Simulation summary

transition-state theory with Eckart tunneling on r2SCAN-D4//ωB97X-D3(BJ) gives the gas-phase reaction PtF6 + HCl → PtClF5 + HF (remark: the same calculation in ωB97M-V missed its lab check on rates; overstated, as the saddle lies below the reactants; strong spin-orbit coupling is left out) a log₁₀ of the second-order rate constant (cm³ molecule⁻¹ s⁻¹) in the infinite-pressure limit at 100 °C of -17.4, a log₁₀ of the second-order rate constant (cm³ molecule⁻¹ s⁻¹) in the infinite-pressure limit at 200 °C of -16.0, a log₁₀ of the second-order rate constant (cm³ molecule⁻¹ s⁻¹) in the infinite-pressure limit at 300 °C of -15.0 and a log₁₀ of the second-order rate constant (cm³ molecule⁻¹ s⁻¹) in the infinite-pressure limit at 400 °C of -14.4.
transition-state theory with Eckart tunneling on r2SCAN-D4//ωB97X-D3(BJ) gives the metathesis reaction Nb(CH3)3Cl2 + Zn(C2H5)2 → Nb(C2H5)(CH3)2Cl2 + Zn(C2H5)(CH3) in the gas phase (remark: not checked against measurements; a lower saddle may exist) a log₁₀ of the second-order rate constant (cm³ molecule⁻¹ s⁻¹) in the infinite-pressure limit at 100 °C of -20.3, a log₁₀ of the second-order rate constant (cm³ molecule⁻¹ s⁻¹) in the infinite-pressure limit at 200 °C of -19.5, a log₁₀ of the second-order rate constant (cm³ molecule⁻¹ s⁻¹) in the infinite-pressure limit at 300 °C of -18.9 and a log₁₀ of the second-order rate constant (cm³ molecule⁻¹ s⁻¹) in the infinite-pressure limit at 400 °C of -18.5.
transition-state theory with Eckart tunneling on PW6B95-D3(BJ)//ωB97X-D3(BJ) predicts that the gas-phase ligand exchange Sn(CH3)4 + Si2H6 → SnH(CH3)3 + CH3SiH2SiH3 (remark: not checked against measurements) has a log₁₀ of the second-order rate constant (cm³ molecule⁻¹ s⁻¹) in the infinite-pressure limit at 100 °C of -47.0, a log₁₀ of the second-order rate constant (cm³ molecule⁻¹ s⁻¹) in the infinite-pressure limit at 200 °C of -40.0, a log₁₀ of the second-order rate constant (cm³ molecule⁻¹ s⁻¹) in the infinite-pressure limit at 300 °C of -35.5 and a log₁₀ of the second-order rate constant (cm³ molecule⁻¹ s⁻¹) in the infinite-pressure limit at 400 °C of -32.3.
transition-state theory with Eckart tunneling on r2SCAN-D4//ωB97X-D3(BJ) gives the metathesis reaction SnCl4 + SiH(CH3)3 → SnHCl3 + SiCl(CH3)3 in the gas phase (remark: not checked against measurements) a log₁₀ of the second-order rate constant (cm³ molecule⁻¹ s⁻¹) in the infinite-pressure limit at 100 °C of -28.6, a log₁₀ of the second-order rate constant (cm³ molecule⁻¹ s⁻¹) in the infinite-pressure limit at 200 °C of -25.6, a log₁₀ of the second-order rate constant (cm³ molecule⁻¹ s⁻¹) in the infinite-pressure limit at 300 °C of -23.6 and a log₁₀ of the second-order rate constant (cm³ molecule⁻¹ s⁻¹) in the infinite-pressure limit at 400 °C of -22.2.
transition-state theory with Eckart tunneling on PBE0-D3(BJ)//ωB97X-D3(BJ) predicts that the gas-phase reaction Ru(OH)F4 + H2O → Ru(OH)2F3 + HF (remark: the same calculation in ωB97M-V missed its lab check on rates; needs a change of spin, so may be far slower; overstated, as the saddle lies below the reactants) has a log10 k at 100 °C (quartet path, high-pressure limit, k in cm³ molecule⁻¹ s⁻¹) of -9.3, a log10 k at 200 °C (quartet path, high-pressure limit, k in cm³ molecule⁻¹ s⁻¹) of -9.5, a log10 k at 300 °C (quartet path, high-pressure limit, k in cm³ molecule⁻¹ s⁻¹) of -10.0 and a log10 k at 400 °C (quartet path, high-pressure limit, k in cm³ molecule⁻¹ s⁻¹) of -10.5.
transition-state theory with Eckart tunneling on PBE0-D3(BJ)//ωB97X-D3(BJ) predicts that the gas-phase oxidative addition PtCl2(CO) + Cl2 → PtCl4(CO) (remark: the same calculation in ωB97M-V missed its lab check on rates; spin-contaminated; may be far slower at low pressure) has a log₁₀ of the second-order rate constant (cm³ molecule⁻¹ s⁻¹) in the infinite-pressure limit at 100 °C of -17.6, a log₁₀ of the second-order rate constant (cm³ molecule⁻¹ s⁻¹) in the infinite-pressure limit at 200 °C of -16.8, a log₁₀ of the second-order rate constant (cm³ molecule⁻¹ s⁻¹) in the infinite-pressure limit at 300 °C of -16.3 and a log₁₀ of the second-order rate constant (cm³ molecule⁻¹ s⁻¹) in the infinite-pressure limit at 400 °C of -15.9.
transition-state theory with Eckart tunneling on r2SCAN-D4//ωB97X-D3(BJ) predicts that the vapor-phase ligand-exchange reaction of Mo(N(CH3)2)4 with SiH2I2 to Mo(N(CH3)2)3I + SiH2IN(CH3)2 (remark: not checked against measurements; part of the path wasn't followed, so the barrier may be higher; one step's saddle wasn't found in DFT; overstated, as the saddle lies below the reactants) has a log₁₀ of the second-order rate constant (cm³ molecule⁻¹ s⁻¹) in the infinite-pressure limit at 100 °C of -21.3, a log₁₀ of the second-order rate constant (cm³ molecule⁻¹ s⁻¹) in the infinite-pressure limit at 200 °C of -20.4, a log₁₀ of the second-order rate constant (cm³ molecule⁻¹ s⁻¹) in the infinite-pressure limit at 300 °C of -19.8 and a log₁₀ of the second-order rate constant (cm³ molecule⁻¹ s⁻¹) in the infinite-pressure limit at 400 °C of -19.3.
transition-state theory with Eckart tunneling on r2SCAN-D4//ωB97X-D3(BJ) gives the gas-phase abstraction Al(CH3CH(CH3)O)(CH3)2 + F → Al(CH3CH(CH3)O)(CH2)(CH3) + HF (remark: in ωB97M-V at 300 °C it's limited by collisions, so only an upper bound; overstated, as the saddle lies below the reactants; the pair may be trapped as a complex) a log₁₀ of the second-order rate constant (cm³ molecule⁻¹ s⁻¹) in the infinite-pressure limit at 100 °C of -9.3, a log₁₀ of the second-order rate constant (cm³ molecule⁻¹ s⁻¹) in the infinite-pressure limit at 200 °C of -9.2, a log₁₀ of the second-order rate constant (cm³ molecule⁻¹ s⁻¹) in the infinite-pressure limit at 300 °C of -9.2 and a log₁₀ of the second-order rate constant (cm³ molecule⁻¹ s⁻¹) in the infinite-pressure limit at 400 °C of -9.1.
transition-state theory with Eckart tunneling on PBE0-D3(BJ)//ωB97X-D3(BJ) gives the formation of Hf(SiHClF)F3 from HfF4 and SiHCl via gas-phase insertion (remark: the same calculation in ωB97M-V missed its lab check on rates; in ωB97M-V at 300 °C it's limited by collisions, so only an upper bound; overstated, as the saddle lies below the reactants; may be far slower at low pressure) a log₁₀ of the second-order rate constant (cm³ molecule⁻¹ s⁻¹) in the infinite-pressure limit at 100 °C of -9.5, a log₁₀ of the second-order rate constant (cm³ molecule⁻¹ s⁻¹) in the infinite-pressure limit at 200 °C of -9.5, a log₁₀ of the second-order rate constant (cm³ molecule⁻¹ s⁻¹) in the infinite-pressure limit at 300 °C of -9.4 and a log₁₀ of the second-order rate constant (cm³ molecule⁻¹ s⁻¹) in the infinite-pressure limit at 400 °C of -9.4.
transition-state theory with Eckart tunneling on PW6B95-D3(BJ)//ωB97X-D3(BJ) predicts that the gas-phase reaction Mo(MeCp)(CO)(NO) + C6H5OH → MoH(OC6H5)(MeCp)(CO)(NO) (second reactant: a molecular model of a phenolic hydroxyl; surface modeled: an oxidised carbon mask, or a resist) (remark: not checked against measurements; overstated, as the saddle lies below the reactants) has a log₁₀ of the second-order rate constant (cm³ molecule⁻¹ s⁻¹) in the infinite-pressure limit at 100 °C of -14.4, a log₁₀ of the second-order rate constant (cm³ molecule⁻¹ s⁻¹) in the infinite-pressure limit at 200 °C of -14.8, a log₁₀ of the second-order rate constant (cm³ molecule⁻¹ s⁻¹) in the infinite-pressure limit at 300 °C of -15.0 and a log₁₀ of the second-order rate constant (cm³ molecule⁻¹ s⁻¹) in the infinite-pressure limit at 400 °C of -15.2.
transition-state theory with Eckart tunneling on PBE0-D3(BJ)//ωB97X-D3(BJ) (ωB97X-V for some structures) gives the metathesis reaction WH(O)F3 + SiH4 → WH2(O)F2 + SiH3F in the gas phase (remark: not checked against measurements; part of the path wasn't followed, so the barrier may be higher) a log₁₀ of the second-order rate constant (cm³ molecule⁻¹ s⁻¹) in the infinite-pressure limit at 100 °C of -23.5, a log₁₀ of the second-order rate constant (cm³ molecule⁻¹ s⁻¹) in the infinite-pressure limit at 200 °C of -21.4, a log₁₀ of the second-order rate constant (cm³ molecule⁻¹ s⁻¹) in the infinite-pressure limit at 300 °C of -19.9 and a log₁₀ of the second-order rate constant (cm³ molecule⁻¹ s⁻¹) in the infinite-pressure limit at 400 °C of -18.9.
transition-state theory with Eckart tunneling on r2SCAN-D4//ωB97X-D3(BJ) (ωB97X-V for some structures) predicts that the metathesis reaction WH(O)Cl3 + SiH4 → WH2(O)Cl2 + SiH3Cl in the gas phase (remark: not checked against measurements; part of the path wasn't followed, so the barrier may be higher) has a log₁₀ of the second-order rate constant (cm³ molecule⁻¹ s⁻¹) in the infinite-pressure limit at 100 °C of -24.3, a log₁₀ of the second-order rate constant (cm³ molecule⁻¹ s⁻¹) in the infinite-pressure limit at 200 °C of -22.1, a log₁₀ of the second-order rate constant (cm³ molecule⁻¹ s⁻¹) in the infinite-pressure limit at 300 °C of -20.6 and a log₁₀ of the second-order rate constant (cm³ molecule⁻¹ s⁻¹) in the infinite-pressure limit at 400 °C of -19.5.
transition-state theory with Eckart tunneling on PBE0-D3(BJ)//ωB97X-D3(BJ) gives the gas-phase reaction Co(CH2CHCH2)(CO)3 + HI → CoI(CO)3 + CH3CHCH2 (remark: the same calculation in ωB97M-V missed its lab check on rates; needs a change of spin, so may be far slower; a path in another spin may be far faster) a log10 of the singlet-channel high-pressure limiting rate coefficient in cm³ molecule⁻¹ s⁻¹ at 100 °C of -22.2, a log10 of the singlet-channel high-pressure limiting rate coefficient in cm³ molecule⁻¹ s⁻¹ at 200 °C of -20.3, a log10 of the singlet-channel high-pressure limiting rate coefficient in cm³ molecule⁻¹ s⁻¹ at 300 °C of -19.1 and a log10 of the singlet-channel high-pressure limiting rate coefficient in cm³ molecule⁻¹ s⁻¹ at 400 °C of -18.2.
transition-state theory with Eckart tunneling on PW6B95-D3(BJ)//ωB97X-D3(BJ) predicts that the gas-phase protolysis WH2Cp2 + CH3SH → WH2(CH3S)Cp + CpH (remark: the same calculation in ωB97M-V missed its lab check on rates; part of the path wasn't followed, so the barrier may be higher) has a log₁₀ of the second-order rate constant (cm³ molecule⁻¹ s⁻¹) in the infinite-pressure limit at 100 °C of -34.9, a log₁₀ of the second-order rate constant (cm³ molecule⁻¹ s⁻¹) in the infinite-pressure limit at 200 °C of -30.6, a log₁₀ of the second-order rate constant (cm³ molecule⁻¹ s⁻¹) in the infinite-pressure limit at 300 °C of -27.8 and a log₁₀ of the second-order rate constant (cm³ molecule⁻¹ s⁻¹) in the infinite-pressure limit at 400 °C of -25.8.
transition-state theory with Eckart tunneling on r2SCAN-D4//ωB97X-D3(BJ) predicts that Ir(CH2CHCH2)(CO)2 + CH4 → IrH(CH2CHCH2)(CH3)(CO)2 (gas phase, oxidative addition) (remark: the same calculation in ωB97M-V missed its lab check on rates; may be far slower at low pressure) has a log₁₀ of the second-order rate constant (cm³ molecule⁻¹ s⁻¹) in the infinite-pressure limit at 100 °C of -31.1, a log₁₀ of the second-order rate constant (cm³ molecule⁻¹ s⁻¹) in the infinite-pressure limit at 200 °C of -27.3, a log₁₀ of the second-order rate constant (cm³ molecule⁻¹ s⁻¹) in the infinite-pressure limit at 300 °C of -24.7 and a log₁₀ of the second-order rate constant (cm³ molecule⁻¹ s⁻¹) in the infinite-pressure limit at 400 °C of -22.9.
transition-state theory with Eckart tunneling on PBE0-D3(BJ)//ωB97X-D3(BJ) predicts that the metathesis reaction ZrH2Cl2 + SiH4 → ZrH3Cl + SiH3Cl in the gas phase (remark: not checked against measurements) has a log₁₀ of the second-order rate constant (cm³ molecule⁻¹ s⁻¹) in the infinite-pressure limit at 100 °C of -27.7, a log₁₀ of the second-order rate constant (cm³ molecule⁻¹ s⁻¹) in the infinite-pressure limit at 200 °C of -24.0, a log₁₀ of the second-order rate constant (cm³ molecule⁻¹ s⁻¹) in the infinite-pressure limit at 300 °C of -22.0 and a log₁₀ of the second-order rate constant (cm³ molecule⁻¹ s⁻¹) in the infinite-pressure limit at 400 °C of -20.7.